First-principles data

Nb₂YLaO₈ [I4̄]
functional: DFT-PBEsol
remark: doubtful
CBM effective mass: 2.91 m_e

ordered AlTe₀.₇₅Se₀.₂₅At [P1]
functional: r²SCAN+D3(BJ)
formation enthalpy: -0.71 eV atom⁻¹